Calculated properties

[optB88-vdW//r2SCAN+rVV10] bare Ru(0001), reaction HfCp(NMe2)3 → Hf(C5H5)(NMe2)2* + NMe2* (HfCp(NMe2)3 = (cyclopentadienyl)tris(dimethylamido)hafnium) at a full inhibitor layer of CF3COOH (bound by CF3COOH → C2O2F3* + ½ H2; 6.3 per nm²), less one molecule per cell,, 1.57 nm² cell (remark: not checked against measurements; the inhibitors move aside, over an unknown barrier): energy of the adsorbed products relative to the separated reactants = 0.89 eV
[optB88-vdW//rev-vdW-DF2] bond scission in MoN(CO)₂* to give MoN(CO)* and CO* on a β-Mo₂N(001) slab terminated by Mo and N atoms (remark: this method puts whole depositions too far uphill): reaction energy E_rxn, non-interacting separate adsorbates = 0.23 eV